PBEsol on HSE06 bands + SOC predicts that HfSiC2 (No. 156) (-0.5% uniaxial strain along [0001]) has a longitudinal electron mobility (parallel to stress, 300 K) of 141.9 cm2/V·s, a hole mobility at 300 K averaged over x, y and z of 20.86 cm2/V·s, a 300 K mobility of holes in the loading direction of 14.76 cm2/V·s and a mean hole mobility transverse to the applied stress at 300 K of 23.91 cm2/V·s.
PBEsol on HSE06 bands + SOC gives 2H-MoTe2 (-0.5% uniaxial strain along [11-20]) a longitudinal electron mobility (parallel to stress, 300 K) of 158.7 cm2/V·s, an average electron mobility perpendicular to the stress at 300 K of 153.2 cm2/V·s, a hole mobility at 300 K averaged over x, y and z of 109.1 cm2/V·s, a 300 K mobility of holes in the loading direction of 137.4 cm2/V·s and a mean hole mobility transverse to the applied stress at 300 K of 94.87 cm2/V·s.